Within r2SCAN, GdBiF₆ (space group Amm2, no. 38) is found to have a calculated minimum direct band gap of 5.39 eV.
wulfenite (PbMoO₄) (space group I4₁/a, no. 88) was studied in HSE06, where its calculated minimum direct band gap equals 3.76 eV.
NaRuO₃ (space group Fd3̄m, no. 227) was studied in r2SCAN, where its calculated minimum direct band gap equals 0.51 eV.
YB₃O₆ (space group P2₁, no. 4) was studied in HSE06, where its calculated minimum direct band gap equals 7.00 eV.
In₂SiCl₆ (space group Fm3̄m, no. 225) was studied in HSE06, where its calculated minimum direct band gap equals 3.75 eV.
Within r²SCAN+U, LiNiFe₄O₈ (space group R3m, no. 160) is found to have a calculated minimum direct band gap of 0.96 eV.
Within HSE06, TlAgS2 (space group Pmc21) is found to have a calculated minimum direct band gap of 0.43 eV, a density ρ of 6.06 g/cc and an E_hull (compound itself excluded from the hull) of 6 meV/atom.
NOCl (space group Pnma, no. 62) was studied in HSE06+D3, where its calculated minimum direct band gap equals 3.53 eV, its density ρ equals 1.69 g/cc and its E_hull (compound itself excluded from the hull) equals 174 meV/atom.
FeRuO(PO₄) (space group C2/c, no. 15) was studied in r²SCAN+U, where its calculated minimum direct band gap equals 0.63 eV.
Within HSE06, PbHgF₃ (space group Cmce, no. 64) is found to have a calculated minimum direct band gap of 3.71 eV.
AgP₂ (space group P2₁/c, no. 14) was studied in HSE06, where its calculated minimum direct band gap equals 1.35 eV.
Within r²SCAN+rVV10, Cs3AuPbGe3 (space group P21/m) is found to have a calculated minimum direct band gap of 0.97 eV.
Within r²SCAN+U, Cr₃NF₅ (space group P1, no. 1) is found to have a calculated minimum direct band gap of 1.12 eV.
Within HSEsol, AgMg₂AlS₄ (space group Pmn2₁, no. 31) is found to have a calculated minimum direct band gap of 3.81 eV, a density ρ of 2.99 g/cc and an E_hull (compound itself excluded from the hull) of 21 meV/atom.
Sr2VWO6 (space group P21/c) was studied in r²SCAN+U, where its calculated minimum direct band gap equals 0.93 eV.
Within r²SCAN+rVV10, SnHPO4 (space group P21/c) is found to have a calculated minimum direct band gap of 3.71 eV.